Calculated properties

Task: estimate the DFT (PBEsol) result for trigonal Mn2P2Sr (P-3m1).
Answer: unit cell dimension a 3.767 Å, unit-cell parameter c 7.046 Å, D_calc 4.974 g/cm3 and nearest-neighbor distance averaged over all atoms 2.382 Å

Q: What does HSE06 hybrid DFT give for hexagonal MoS3 (P63)?
A: The calculated minimum direct band gap is 1.203 eV.